Calculated properties

formula  space group  case  theory  remark  result
AlPS4  No. 16  hole carriers  HSE06 + SOC  -  thermopower at 300 K for a doping level of 1e+18 cm⁻³ 564 μV/K; thermopower at 300 K for a doping level of 1e+19 cm⁻³ 368 μV/K; thermopower at 300 K for a doping level of 1e+20 cm⁻³ 183 μV/K; thermopower at 300 K for a doping level of 1e+21 cm⁻³ 54 μV/K
ordered Mg0.75Hg0.25S  No. 31  -  r2SCAN  signs depend on the cell's orientation  second-harmonic generation coefficient d33 -8.48 pm/V; second-harmonic generation coefficient d31 4.17 pm/V; second-harmonic generation coefficient d32 3.76 pm/V